{"compound": "orthorhombic C1 Cs1 I14 Zr6", "space_group": "Cmce", "method": "r2SCAN+rVV10", "electrons per atom (filled shells, I 5p)": 5.3, "band centre from the valence band top (filled shells, I 5p) [eV]": -3.73}
{"compound": "tetragonal Ca1 Ga1 Ge2 Rh1", "space_group": "I-4m2", "method": "r2SCAN", "plasma frequency [eV]": 4.01, "rms Fermi velocity [×10⁵ m/s]": 6.16, "resistivity times mean free path [×10⁻¹⁶ Ω m²]": 19.9, "lowest plasma frequency [eV]": 3.23, "highest plasma frequency [eV]": 4.35, "resistivity times mean free path along best axis [×10⁻¹⁶ Ω m²]": 17.0}
{"compound": "monoclinic As1 Bi2 Sb1 Y4", "space_group": "P2/m", "method": "r2SCAN+rVV10", "nearest neighbours (Y–As) [Å]": 2.97, "nearest neighbours (Y–Sb) [Å]": 3.05, "nearest neighbours (Y–Bi) [Å]": 3.09}
{"compound": "trigonal Cs1 I6 Li1 Tc1", "space_group": "P312", "method": "r2SCAN+rVV10", "electrons per atom (filled shells, Cs 5p)": 6.0, "band centre from the valence band top (filled shells, Cs 5p) [eV]": -7.69, "electrons per atom (filled shells, Tc 4d)": 5.7, "band centre from the valence band top (filled shells, Tc 4d) [eV]": -2.72, "electrons per atom (filled shells, I 5p)": 5.4, "band centre from the valence band top (filled shells, I 5p) [eV]": -1.47}
{"compound": "monoclinic C3 N2 O1 Zr6", "space_group": "C2/m", "method": "r2SCAN", "elastic constant (C44) [GPa]": 185, "elastic constant (C55) [GPa]": 154, "elastic constant (C66) [GPa]": 151, "elastic constant (C15) [GPa]": 20.6, "elastic constant (C25) [GPa]": -7.6, "elastic constant (C35) [GPa]": -2.7}
{"compound": "NbIBr3", "space_group": "Immm", "method": "r2SCAN+rVV10 shifted to the HSE06 gap", "refractive index at long wavelengths": 2.53, "electronic permittivity": 6.41, "refractive index at 589 nm": 3.06, "birefringence at long wavelengths": 0.360, "birefringence at 589 nm": 0.676, "onset of direct absorption at 1 per μm [eV]": 1.73}
{"compound": "cubic Ca1 Cu3 Ga2 O12 Ru2", "space_group": "Pn-3", "method": "r2SCAN", "magnetisation [T]": 0.18}
{"compound": "L12 Pt3Zn", "method": "r2SCAN", "states at the Fermi level [per eV per atom]": 0.91}
{"compound": "tetragonal Ge1 Ni5 S2", "space_group": "I4/mmm", "method": "r2SCAN+rVV10", "log moment slope with log volume": 1.80, "hydrostatic bulk modulus [GPa]": 58.7}
{"compound": "cubic praseodymium monobismuthide", "space_group": "Fm-3m", "method": "r2SCAN+rVV10", "mean Bader basin volume (Pr) [Å³]": 23.6, "mean Bader basin volume (Bi) [Å³]": 45.8}
{"compound": "trigonal Al1 Ir1 Mn1 O6", "space_group": "P-31c", "method": "r2SCAN+U", "formation energy [eV per atom]": -1.8}
{"compound": "CsLiPbCl4", "space_group": "P21/m", "method": "r2SCAN+rVV10", "energy above hull [meV/atom]": 25, "cohesive energy [eV/atom]": 3.43, "density [g/cm³]": 4.11, "formation energy with spin-orbit coupling [eV/atom]": -1.849}